First-principles data

Ni2 O8 Sr1 V2 (R-3), neutral vanadium monovacancy (v<sub>V</sub>), 52-atom supercell by HISS => calculated largest gap near E<sub>F</sub> 3.139 eV, calculated energy gap between occupied and unoccupied states 3.139 eV, net spin magnetisation per cell 3 μ_B, largest single-site spin moment (m<sub>max</sub>) 1.752 μ_B
TaNb3O10 (P1) by r2SCAN => calculated largest gap near E<sub>F</sub> 2.713 eV, calculated energy gap between occupied and unoccupied states 2.713 eV
anatase titanium(IV) oxide, substitutional H on the O site (H<sub>O</sub>), H doping level: 5% by r²SCAN+rVV10 => calculated largest gap near E<sub>F</sub> 2.679 eV, calculated energy gap between occupied and unoccupied states 0.000 eV [experimental value: undoped TiO2 (anatase, I41/amd): band gap = 3.2 eV]
P1 Se4 Y1 (P-1) by LDA => calculated largest gap near E<sub>F</sub> 0.992 eV, calculated energy gap between occupied and unoccupied states 0.992 eV
Mg7 O8 Zn1 (Cm) by B1WC => calculated largest gap near E<sub>F</sub> 4.345 eV, calculated energy gap between occupied and unoccupied states 4.345 eV
Cl2 Pt1 Te1, neutral Te monovacancy (V<sub>Te</sub>) in a sheet, 32-atom supercell by HSE06 => calculated largest gap near E<sub>F</sub> 2.712 eV, calculated energy gap between occupied and unoccupied states 2.712 eV
H1 Na3 Te1 (P6<sub>3</sub>/mmc), substitutional Sb on the Te site (Sb<sub>Te</sub>), 1 out of 6 by RS-DDH (remark: doubtful: the run may have ended in a false, metastable or unconverged electronic or spin state) => calculated largest gap near E<sub>F</sub> 2.407 eV, calculated energy gap between occupied and unoccupied states 0.000 eV
Ba3 La4 O9 (R3), substitutional P on the O site (P<sub>O</sub>) (site 3 of 3), 1 out of 18 by r²SCAN+D3(BJ)-ATM => calculated largest gap near E<sub>F</sub> 1.612 eV, calculated energy gap between occupied and unoccupied states 0.591 eV
Y4Sc3InN8 (P2/m) by r²SCANh => calculated largest gap near E<sub>F</sub> 1.403 eV, calculated energy gap between occupied and unoccupied states 1.403 eV
B2 Ba1 O6 Pb1 (R-3) by r2SCAN (remark: doubtful) => calculated largest gap near E<sub>F</sub> 2.731 eV
magnesium tetraboride (Pnma) by r²SCANh => calculated largest gap near E<sub>F</sub> 0.794 eV, calculated energy gap between occupied and unoccupied states 0.794 eV
germanium disulphide (I-42d) by LDA => calculated largest gap near E<sub>F</sub> 2.439 eV, calculated energy gap between occupied and unoccupied states 2.439 eV [experimental value: GeS2 (phase not stated): band gap = 3.4 eV]
Ga6 N1 P5 (C222), neutral O interstitial (O<sub>i</sub>), 24-atom supercell by RS-DDH => calculated largest gap near E<sub>F</sub> 1.618 eV, calculated energy gap between occupied and unoccupied states 1.618 eV
α-gallium sesquioxide (R-3c), substitutional Bi on the Ga site (Bi<sub>Ga</sub>), 1 out of 16 by DD-RSH-CAM => calculated largest gap near E<sub>F</sub> 4.115 eV, calculated energy gap between occupied and unoccupied states 4.115 eV [experimental value: undoped Ga2O3 (α, corundum, R-3c): band gap = 5.1 eV]
SrZnC2O6 (R-3), Se substituting for O, 1 in 24 by HSE06 => calculated largest gap near E<sub>F</sub> 4.672 eV, calculated energy gap between occupied and unoccupied states 4.672 eV
two-layer pseudowollastonite (monocalcium silicate), substitutional Pb on the Si site (Pb<sub>Si</sub>) (site 1 of 2), 1 out of 6 by HSE06 => calculated largest gap near E<sub>F</sub> 4.272 eV, calculated energy gap between occupied and unoccupied states 4.272 eV
Ge1 O4 Ti1 (P2<sub>1</sub>2<sub>1</sub>2), neutral antisite Ti on the Ge sublattice (Ti<sub>Ge</sub>), 24-atom supercell by r2SCAN => calculated largest gap near E<sub>F</sub> 2.635 eV, calculated energy gap between occupied and unoccupied states 2.635 eV
Na3 O3 S1 V1 (R3c) by CAM-B3LYP => calculated largest gap near E<sub>F</sub> 7.337 eV, calculated energy gap between occupied and unoccupied states 7.337 eV
Al3 Ga1 Sb4 (I-42m), substitutional Sn on the Sb site (Sn<sub>Sb</sub>), 1 out of 20 by HSE06 => calculated largest gap near E<sub>F</sub> 1.254 eV, calculated energy gap between occupied and unoccupied states 0.000 eV
Bi1 Sb3 Se6 (P2<sub>1</sub>/m), substitutional Br on the Se site (Br<sub>Se</sub>) (site 4 of 6), 1 out of 24 by HSE06 => calculated largest gap near E<sub>F</sub> 0.801 eV, calculated energy gap between occupied and unoccupied states 0.000 eV
rock-salt strontium polonide by LDA => calculated largest gap near E<sub>F</sub> 1.458 eV, calculated energy gap between occupied and unoccupied states 1.458 eV
chalcopyrite-type CuPN<sub>2</sub>, substitutional Nb on the Cu site (Nb<sub>Cu</sub>), 1 out of 10 by DD-r²SCANH => calculated largest gap near E<sub>F</sub> 1.134 eV, calculated energy gap between occupied and unoccupied states 1.121 eV, net spin magnetisation per cell 4 μ_B, largest single-site spin moment (m<sub>max</sub>) 1.775 μ_B
AsS2 (P21), Ir substituting for As (site 3 of 4), 1 in 8 by HSE06 => calculated largest gap near E<sub>F</sub> 1.388 eV, calculated energy gap between occupied and unoccupied states 1.388 eV
InAl2Sb3 (Pm), neutral In-on-Sb antisite (site 3 of 6), 48-atom cell by r²SCAN+D3(BJ)-ATM => calculated largest gap near E<sub>F</sub> 0.905 eV, calculated energy gap between occupied and unoccupied states 0.000 eV